Computed values

When a-In-Zn-O (In:Zn = 2:1) containing an O_i defect (site forming a peroxide O–O dimer in charge state 0, first O bound to In (2.11 Å) and In (2.23 Å), second to Zn (1.97 Å) and In (2.20 Å)) is calculated with DD-PBE0 (remark: a learned potential made the glass; not checked against measurements, and a related check on crystals missed; one site in one model), the transition level (2-/0) below Ec is 0.64 eV and the transition level (2-/0) above Ev is 1.97 eV.

When gold adatom on a single layer of GaSe in vacuum, with no substrate is calculated with rev-vdW-DF2 (remark: not checked against measurements), the E^f[D^0] with fcc Au as the Au reservoir is 2.46 eV.

When a shorted FeCAP made of (001)-oriented Pca21 Hf₀.₅Zr₀.₅O₂ and W(110) electrodes (8 cation planes thick, ordered alloy, at +2% biaxial strain, bcc W strained to fit the film, abrupt single-domain model, polarization counted from cubic fluorite, at the interface that the polarization points toward) is calculated with r2SCAN+rVV10 (remark: not checked against measurements), the number of contacts from film Hf to electrode W, normalized by interface area is 13.3 per nm², the shortest contact distance between film Hf and electrode W atoms is 2.85 Å and the avg. contact length, film Hf to electrode W is 3.25 Å.

When CH₃N(CH₃)CHCN(CH₃)CH₃ on the (0001) surface of cobalt is calculated with rev-vdW-DF2 (remark: this method missed its lab check), the formation energy relative to CH₄(g), NH₃(g) and H₂(g) is 5.09 eV.